First-principles data

## CdGeIn2N4 (I-42m, tetragonal)
r²SCAN results
lattice constant a: 4.969 Å
lattice constant c: 9.274 Å
density: 6.826 g/cm³
mean distance to the nearest neighbour: 1.992 Å

## KH3N3C3O3Cl (R3m, rhombohedral)
r²SCAN results
remark: doubtful
mean electron mass: 6.80 electron masses

## ordered In0.75Ga0.25Sb (R3m, rhombohedral)
r²SCAN results
remark: metallic, and in good metals electrons carry most of the heat; the lattice part leaves out scattering by electrons, so may be too high
lowest optical phonon at the zone centre (negative if imaginary): 30.05 cm⁻¹
mean lattice thermal conductivity at 300 K: 11.15 W/(m K)
lattice thermal conductivity across the c axis at 300 K: 11.74 W/(m K)
mean lattice thermal conductivity at 300 K with a single isotope of each element: 11.23 W/(m K)

## AlCd4InSi2Sr2 (C2, monoclinic)
PET-MAD-S 1.6 (machine-learned potential) results
lowest optical phonon at the zone centre (negative if imaginary): 50.02 cm⁻¹

## ordered In2S2.5Te0.5 (C2/m, monoclinic)
LDA results
remark: doubtful: it includes the strain energy of another functional's geometry
energy of formation: -0.4 eV per atom

## HfZrS4 (P2/m)
HSE06+D3 results
mean distance from Zr to its 6 nearest neighbours: 2.554 Å

## S2Se2Sn5Te (R3m, rhombohedral), +1.2% biaxial strain in the (10-10) plane
r²SCAN results
energy relative to the unstrained cell: 1.236 meV/atom
mean in-plane stress, positive in tension: 0.550 GPa

## KMgAgTe2 (I-4m2)
HSE06 results
calculated band gap: 2.2 eV

## BrFr2I3Tl2 (Pm, monoclinic), -2% uniaxial strain along [001]
PBEsol results
energy relative to the unstrained cell: 0.474 meV/atom
uniaxial stress, positive in tension: -0.159 GPa

## NOF (P212121), at 4.5 GPa
PET-OMat-S+D3(BJ) (machine-learned potential) results
remark: doubtful: it relaxed to a cell whose proportions differ from the given one's by over 8%; without LO-TO splitting
top optical phonon: 2104 cm⁻¹

## CdMg2Te4Zn (Amm2, orthorhombic)
r²SCAN results
lowest optical phonon at the zone centre (negative if imaginary): 31.89 cm⁻¹
mean lattice thermal conductivity at 300 K: 6.286 W/(m K)
mean lattice thermal conductivity at 300 K with a single isotope of each element: 6.468 W/(m K)

## InMg7 (Fm-3m, cubic)
LDA results
energy of formation: 0.0 eV per atom